gaseous ZnEt(NMe2), name: (dimethylamido)(ethyl)zinc
functional: binary-encounter-Bethe (BEB) theory on Hartree-Fock orbitals with an ωB97M-V threshold
remark: not checked against measurements
total ionisation cross section σ_ion for 8 eV electrons: 0.105 Å²
total ionisation cross section σ_ion for 10 eV electrons: 0.541 Å²
total ionisation cross section σ_ion for 12 eV electrons: 1.18 Å²
total ionisation cross section σ_ion for 15 eV electrons: 2.61 Å²
total ionisation cross section σ_ion for 20 eV electrons: 6.03 Å²
total ionisation cross section σ_ion for 30 eV electrons: 11.1 Å²

gaseous PhNMe2, name: N,N-dimethylaniline
functional: binary-encounter-Bethe (BEB) theory on Hartree-Fock orbitals with an ωB97M-V threshold
remark: not checked against measurements
total ionisation cross section σ_ion for 8 eV electrons: 0.178 Å²
total ionisation cross section σ_ion for 10 eV electrons: 0.893 Å²
total ionisation cross section σ_ion for 12 eV electrons: 1.83 Å²
total ionisation cross section σ_ion for 15 eV electrons: 3.49 Å²
total ionisation cross section σ_ion for 20 eV electrons: 7.45 Å²
total ionisation cross section σ_ion for 30 eV electrons: 13.7 Å²

gaseous Y(OH)2, name: dihydroxoyttrium
functional: binary-encounter-Bethe (BEB) theory on Hartree-Fock orbitals with an ωB97M-V threshold
remark: not checked against measurements; Hartree-Fock's electronic state may differ from DFT's
total ionisation cross section σ_ion for 8 eV electrons: 1.23 Å²
total ionisation cross section σ_ion for 10 eV electrons: 2.01 Å²
total ionisation cross section σ_ion for 12 eV electrons: 2.55 Å²
total ionisation cross section σ_ion for 15 eV electrons: 3.48 Å²
total ionisation cross section σ_ion for 20 eV electrons: 4.98 Å²
total ionisation cross section σ_ion for 30 eV electrons: 6.81 Å²

gaseous La(OMe), name: methoxolanthanum
functional: binary-encounter-Bethe (BEB) theory on Hartree-Fock orbitals with an ωB97M-V threshold
remark: not checked against measurements; its ionization threshold is unsure; Hartree-Fock's electronic state may differ from DFT's
total ionisation cross section σ_ion for 8 eV electrons: 3.55 Å²
total ionisation cross section σ_ion for 10 eV electrons: 5.35 Å²
total ionisation cross section σ_ion for 12 eV electrons: 6.53 Å²
total ionisation cross section σ_ion for 15 eV electrons: 7.96 Å²
total ionisation cross section σ_ion for 20 eV electrons: 9.61 Å²
total ionisation cross section σ_ion for 30 eV electrons: 11.3 Å²

gaseous CoCp(CO)2, name: dicarbonyl(cyclopentadienyl)cobalt
functional: binary-encounter-Bethe (BEB) theory on Hartree-Fock orbitals with an ωB97M-V threshold
remark: not checked against measurements; its ionization threshold is unsure; Hartree-Fock's electronic state may differ from DFT's
total ionisation cross section σ_ion for 8 eV electrons: 0.111 Å²
total ionisation cross section σ_ion for 10 eV electrons: 0.537 Å²
total ionisation cross section σ_ion for 12 eV electrons: 1.16 Å²
total ionisation cross section σ_ion for 15 eV electrons: 2.26 Å²
total ionisation cross section σ_ion for 20 eV electrons: 5.09 Å²
total ionisation cross section σ_ion for 30 eV electrons: 10.5 Å²

gaseous Mo(NtBu)Me2, name: (tert-butylimido)dimethylmolybdenum
functional: binary-encounter-Bethe (BEB) theory on Hartree-Fock orbitals with an ωB97M-V threshold
remark: not checked against measurements; Hartree-Fock's electronic state may differ from DFT's
total ionisation cross section σ_ion for 8 eV electrons: 0.0376 Å²
total ionisation cross section σ_ion for 10 eV electrons: 0.324 Å²
total ionisation cross section σ_ion for 12 eV electrons: 1.05 Å²
total ionisation cross section σ_ion for 15 eV electrons: 3.07 Å²
total ionisation cross section σ_ion for 20 eV electrons: 8.28 Å²
total ionisation cross section σ_ion for 30 eV electrons: 15.7 Å²

gaseous Ag(Me-amd), name: (N,N'-dimethylacetamidinato)silver
functional: binary-encounter-Bethe (BEB) theory on Hartree-Fock orbitals with an ωB97M-V threshold
remark: not checked against measurements; Hartree-Fock's electronic state may differ from DFT's
total ionisation cross section σ_ion for 8 eV electrons: 0.322 Å²
total ionisation cross section σ_ion for 10 eV electrons: 0.884 Å²
total ionisation cross section σ_ion for 12 eV electrons: 1.80 Å²
total ionisation cross section σ_ion for 15 eV electrons: 3.51 Å²
total ionisation cross section σ_ion for 20 eV electrons: 7.75 Å²
total ionisation cross section σ_ion for 30 eV electrons: 13.9 Å²

gaseous Al(tBu), name: (tert-butyl)aluminium
functional: binary-encounter-Bethe (BEB) theory on Hartree-Fock orbitals with an ωB97M-V threshold
remark: not checked against measurements
total ionisation cross section σ_ion for 8 eV electrons: 0.351 Å²
total ionisation cross section σ_ion for 10 eV electrons: 1.20 Å²
total ionisation cross section σ_ion for 12 eV electrons: 2.01 Å²
total ionisation cross section σ_ion for 15 eV electrons: 3.64 Å²
total ionisation cross section σ_ion for 20 eV electrons: 6.93 Å²
total ionisation cross section σ_ion for 30 eV electrons: 11.3 Å²

gaseous AlMe(iPr), name: isopropyl(methyl)aluminium
functional: binary-encounter-Bethe (BEB) theory on Hartree-Fock orbitals with an ωB97M-V threshold
remark: not checked against measurements
total ionisation cross section σ_ion for 8 eV electrons: 0.359 Å²
total ionisation cross section σ_ion for 10 eV electrons: 0.890 Å²
total ionisation cross section σ_ion for 12 eV electrons: 1.56 Å²
total ionisation cross section σ_ion for 15 eV electrons: 3.03 Å²
total ionisation cross section σ_ion for 20 eV electrons: 6.49 Å²
total ionisation cross section σ_ion for 30 eV electrons: 11.1 Å²

gaseous Mo(NtBu)2(OH), name: bis(tert-butylimido)(hydroxo)molybdenum
functional: binary-encounter-Bethe (BEB) theory on Hartree-Fock orbitals with an ωB97M-V threshold
remark: not checked against measurements; Hartree-Fock's electronic state may differ from DFT's
total ionisation cross section σ_ion for 8 eV electrons: 0.0467 Å²
total ionisation cross section σ_ion for 10 eV electrons: 0.320 Å²
total ionisation cross section σ_ion for 12 eV electrons: 0.987 Å²
total ionisation cross section σ_ion for 15 eV electrons: 3.17 Å²
total ionisation cross section σ_ion for 20 eV electrons: 9.58 Å²
total ionisation cross section σ_ion for 30 eV electrons: 19.4 Å²

gaseous Ir(NMe2), name: (dimethylamido)iridium
functional: binary-encounter-Bethe (BEB) theory on Hartree-Fock orbitals with an ωB97M-V threshold
remark: not checked against measurements; Hartree-Fock's electronic state may differ from DFT's
total ionisation cross section σ_ion for 8 eV electrons: 0.0931 Å²
total ionisation cross section σ_ion for 10 eV electrons: 0.633 Å²
total ionisation cross section σ_ion for 12 eV electrons: 1.57 Å²
total ionisation cross section σ_ion for 15 eV electrons: 3.20 Å²
total ionisation cross section σ_ion for 20 eV electrons: 6.25 Å²
total ionisation cross section σ_ion for 30 eV electrons: 10.5 Å²

gaseous Rh(MeCp)2, name: bis(methylcyclopentadienyl)rhodium
functional: binary-encounter-Bethe (BEB) theory on Hartree-Fock orbitals with an ωB97M-V threshold
remark: not checked against measurements; Hartree-Fock's electronic state may differ from DFT's
total ionisation cross section σ_ion for 8 eV electrons: 0.761 Å²
total ionisation cross section σ_ion for 10 eV electrons: 1.81 Å²
total ionisation cross section σ_ion for 12 eV electrons: 3.47 Å²
total ionisation cross section σ_ion for 15 eV electrons: 6.39 Å²
total ionisation cross section σ_ion for 20 eV electrons: 12.9 Å²
total ionisation cross section σ_ion for 30 eV electrons: 22.8 Å²

gaseous GaEt, name: ethylgallium
functional: binary-encounter-Bethe (BEB) theory on Hartree-Fock orbitals with an ωB97M-V threshold
remark: not checked against measurements
total ionisation cross section σ_ion for 8 eV electrons: 0.116 Å²
total ionisation cross section σ_ion for 10 eV electrons: 0.723 Å²
total ionisation cross section σ_ion for 12 eV electrons: 1.26 Å²
total ionisation cross section σ_ion for 15 eV electrons: 2.32 Å²
total ionisation cross section σ_ion for 20 eV electrons: 4.40 Å²
total ionisation cross section σ_ion for 30 eV electrons: 7.08 Å²

gaseous Ta(SH)3, name: tris(sulfanyl)tantalum
functional: binary-encounter-Bethe (BEB) theory on Hartree-Fock orbitals with an ωB97M-V threshold
remark: not checked against measurements; Hartree-Fock's electronic state may differ from DFT's; a ground state's spin is unsure
total ionisation cross section σ_ion for 8 eV electrons: 0.0566 Å²
total ionisation cross section σ_ion for 10 eV electrons: 0.588 Å²
total ionisation cross section σ_ion for 12 eV electrons: 1.52 Å²
total ionisation cross section σ_ion for 15 eV electrons: 3.91 Å²
total ionisation cross section σ_ion for 20 eV electrons: 8.05 Å²
total ionisation cross section σ_ion for 30 eV electrons: 12.9 Å²

gaseous Mo(iPrCp), name: (isopropylcyclopentadienyl)molybdenum
functional: binary-encounter-Bethe (BEB) theory on Hartree-Fock orbitals with an ωB97M-V threshold
remark: not checked against measurements; Hartree-Fock's electronic state may differ from DFT's
total ionisation cross section σ_ion for 8 eV electrons: 0.841 Å²
total ionisation cross section σ_ion for 10 eV electrons: 1.90 Å²
total ionisation cross section σ_ion for 12 eV electrons: 3.27 Å²
total ionisation cross section σ_ion for 15 eV electrons: 5.65 Å²
total ionisation cross section σ_ion for 20 eV electrons: 10.6 Å²
total ionisation cross section σ_ion for 30 eV electrons: 17.6 Å²

gaseous HfCl(OH), name: chloro(hydroxo)hafnium
functional: binary-encounter-Bethe (BEB) theory on Hartree-Fock orbitals with an ωB97M-V threshold
remark: not checked against measurements; Hartree-Fock's electronic state may differ from DFT's; the spin-orbit correction may lower a closed shell slightly too much
total ionisation cross section σ_ion for 8 eV electrons: 0.101 Å²
total ionisation cross section σ_ion for 10 eV electrons: 0.825 Å²
total ionisation cross section σ_ion for 12 eV electrons: 1.45 Å²
total ionisation cross section σ_ion for 15 eV electrons: 2.77 Å²
total ionisation cross section σ_ion for 20 eV electrons: 5.03 Å²
total ionisation cross section σ_ion for 30 eV electrons: 7.69 Å²

gaseous BiPh2, name: diphenylbismuth
functional: binary-encounter-Bethe (BEB) theory on Hartree-Fock orbitals with an ωB97M-V threshold
remark: not checked against measurements
total ionisation cross section σ_ion for 8 eV electrons: 0.303 Å²
total ionisation cross section σ_ion for 10 eV electrons: 1.05 Å²
total ionisation cross section σ_ion for 12 eV electrons: 3.15 Å²
total ionisation cross section σ_ion for 15 eV electrons: 6.48 Å²
total ionisation cross section σ_ion for 20 eV electrons: 12.5 Å²
total ionisation cross section σ_ion for 30 eV electrons: 21.3 Å²

gaseous Ti(NMe2)(OH), name: (dimethylamido)(hydroxo)titanium
functional: binary-encounter-Bethe (BEB) theory on Hartree-Fock orbitals with an ωB97M-V threshold
remark: not checked against measurements; Hartree-Fock's electronic state may differ from DFT's
total ionisation cross section σ_ion for 8 eV electrons: 0.267 Å²
total ionisation cross section σ_ion for 10 eV electrons: 0.696 Å²
total ionisation cross section σ_ion for 12 eV electrons: 1.25 Å²
total ionisation cross section σ_ion for 15 eV electrons: 2.50 Å²
total ionisation cross section σ_ion for 20 eV electrons: 5.18 Å²
total ionisation cross section σ_ion for 30 eV electrons: 9.16 Å²

gaseous Al(SiH3), name: (silyl)aluminium
functional: binary-encounter-Bethe (BEB) theory on Hartree-Fock orbitals with an ωB97M-V threshold
remark: not checked against measurements
total ionisation cross section σ_ion for 8 eV electrons: 0.201 Å²
total ionisation cross section σ_ion for 10 eV electrons: 1.16 Å²
total ionisation cross section σ_ion for 12 eV electrons: 1.95 Å²
total ionisation cross section σ_ion for 15 eV electrons: 3.68 Å²
total ionisation cross section σ_ion for 20 eV electrons: 5.98 Å²
total ionisation cross section σ_ion for 30 eV electrons: 8.40 Å²

gaseous Zn(Me-amd)2, name: bis(N,N'-dimethylacetamidinato)zinc
functional: binary-encounter-Bethe (BEB) theory on Hartree-Fock orbitals with an ωB97M-V threshold
remark: not checked against measurements
total ionisation cross section σ_ion for 8 eV electrons: 0.381 Å²
total ionisation cross section σ_ion for 10 eV electrons: 1.31 Å²
total ionisation cross section σ_ion for 12 eV electrons: 2.38 Å²
total ionisation cross section σ_ion for 15 eV electrons: 4.81 Å²
total ionisation cross section σ_ion for 20 eV electrons: 10.9 Å²
total ionisation cross section σ_ion for 30 eV electrons: 20.5 Å²

gaseous CaBr, name: calcium monobromide
functional: binary-encounter-Bethe (BEB) theory on Hartree-Fock orbitals with an ωB97M-V threshold
remark: not checked against measurements
total ionisation cross section σ_ion for 8 eV electrons: 1.25 Å²
total ionisation cross section σ_ion for 10 eV electrons: 2.16 Å²
total ionisation cross section σ_ion for 12 eV electrons: 3.48 Å²
total ionisation cross section σ_ion for 15 eV electrons: 5.40 Å²
total ionisation cross section σ_ion for 20 eV electrons: 7.42 Å²
total ionisation cross section σ_ion for 30 eV electrons: 9.09 Å²

gaseous SnH2(NMe2), name: (dimethylamido)dihydridotin
functional: binary-encounter-Bethe (BEB) theory on Hartree-Fock orbitals with an ωB97M-V threshold
remark: not checked against measurements; its ionization threshold is unsure
total ionisation cross section σ_ion for 8 eV electrons: 0.111 Å²
total ionisation cross section σ_ion for 10 eV electrons: 0.558 Å²
total ionisation cross section σ_ion for 12 eV electrons: 1.15 Å²
total ionisation cross section σ_ion for 15 eV electrons: 2.57 Å²
total ionisation cross section σ_ion for 20 eV electrons: 5.39 Å²
total ionisation cross section σ_ion for 30 eV electrons: 9.35 Å²

gaseous MoCl(NCMe)2, name: bis(acetonitrile)chloromolybdenum
functional: binary-encounter-Bethe (BEB) theory on Hartree-Fock orbitals with an ωB97M-V threshold
remark: not checked against measurements; Hartree-Fock's electronic state may differ from DFT's
total ionisation cross section σ_ion for 8 eV electrons: 0.449 Å²
total ionisation cross section σ_ion for 10 eV electrons: 1.28 Å²
total ionisation cross section σ_ion for 12 eV electrons: 2.68 Å²
total ionisation cross section σ_ion for 15 eV electrons: 5.22 Å²
total ionisation cross section σ_ion for 20 eV electrons: 9.60 Å²
total ionisation cross section σ_ion for 30 eV electrons: 15.9 Å²

gaseous Mg(NMe2)(OH), name: (dimethylamido)(hydroxo)magnesium
functional: binary-encounter-Bethe (BEB) theory on Hartree-Fock orbitals with an ωB97M-V threshold
remark: not checked against measurements
total ionisation cross section σ_ion for 8 eV electrons: 0.0928 Å²
total ionisation cross section σ_ion for 10 eV electrons: 0.555 Å²
total ionisation cross section σ_ion for 12 eV electrons: 0.991 Å²
total ionisation cross section σ_ion for 15 eV electrons: 2.23 Å²
total ionisation cross section σ_ion for 20 eV electrons: 4.87 Å²
total ionisation cross section σ_ion for 30 eV electrons: 8.70 Å²